DFT results

Cr3Si-type Nb3Rh, neutral Rh vacancy, periodic cell with 32 atoms by GGA-PBEsol → mean radial shift ⟨Δr⟩ of the defect's first neighbours (negative if inward) -0.004 Å, greatest distance moved by any host atom 0.017 Å
Al2AsSb in R3m, Pb substituting for Al (next to 1 As and 3 Sb), 1 in 14 by GGA-PBEsol → a-axis lattice constant 4.212 Å, cell parameter along the c axis 20.82 Å, average of the 4 shortest interatomic distances from the doping site 2.846 Å, per-atom volume change ΔV/V0 2.352 %
NaNiSe2(001) surface in C2/c, no. 15, film thickness 4.9 Å by GGA-PBEsol → electron work function 4.92 eV
thallium(I) oxide, N on the O site in a sheet, doped with 6.25% nitrogen by r²SCAN → CBM depth below vacuum 4.07 eV
ordered Zr0.5Ti0.5N in P-6m2, no. 187, neutral Ti vacancy, 36-atom supercell, referenced to the pure elements by MACE-MPA-0 (machine-learned potential) → E_f 4.30 eV
ordered Sn0.25Si0.25Ge0.5 in R3m, no. 160, neutral Ge-on-Si antisite, periodic cell with 28 atoms by DFT-LDA → density of states within about 0.4 eV of the Fermi energy 0.091 states/eV per atom
zinc oxide(10-10) surface, film thickness 11.4 Å by GGA-PBE → E_surf 0.86 J/m2
Ru3Rh4(100) surface in C2/m, no. 12, film thickness 8.9 Å by GGA-PBE → density of states within about 0.2 eV of the Fermi energy 1.403 states/eV per atom
MoVS2Se2 in P-6m2, no. 187 by r²SCAN → density of states within about 0.4 eV of the Fermi energy 0.283 states/eV per atom, spin polarisation near the Fermi level -32.37 %, largest atomic spin magnetic moment 0.888 μB
SnCd2F6(100) surface in I4/mmm, no. 139, film thickness 5.9 Å by GGA-PBE → computed band gap 1.67 eV
PdAs2 in C2/c, (001) surface, 10.6 Å film by DFT-LDA → E_surf 1.44 J/m2
tetragonal rutile vanadium dioxide, neutral O vacancy, V-rich limit, 24-atom supercell by GGA-PBEsol → E_f 0.22 eV